* (100) CsTl2NbTe4 surface (I-42m, tetragonal), 16.4 Å thick film: HISS ionization energy 5.8 eV
* (11-20) YAlCO surface (R-3m, rhombohedral), 3.4 Å thick film: LDA E_vac − E_CBM 2.5 eV
* CsIn3 (F222, orthorhombic), Sn incorporated on the In sublattice (Sn_In) (6-fold site), 1 out of 18: HSE06 energy of substitution 0.4 eV
* Cs2RbAsF6 (Fm-3m), Pb substituting for As, 1 in 4: r²SCAN+rVV10 calculated largest gap near EF 3.541 eV, calculated highest occupied to lowest unoccupied eigenvalue gap 0.331 eV
* Mg2MnI6, neutral vacancy on the Mn sublattice (V_Mn) in a sheet, 36-atom supercell: vdW-DF-C09 work function φ 6.0 eV
* KInSbH (R3m, rhombohedral): HSE06 a 4.566 angstrom, c-axis length 19.57 angstrom, ρ 3.901 g/cm^3, avg. NN distance rNN 2.332 angstrom, mean interatomic distance between potassium and its 3 nearest neighbouring atoms 2.846 angstrom
* MgCd2ZnTe2S2 (Cmm2): HSE06 enthalpy of formation -0.8 eV atom⁻¹
* Pd3Ag2Al (C2/m, monoclinic), neutral vacancy on the Ag sublattice (V_Ag) (site 3 of 3), 36-atom supercell: r2SCAN average outward breathing displacement of the defect's nearest neighbours -0.030 angstrom, max. displacement of host atoms 0.068 angstrom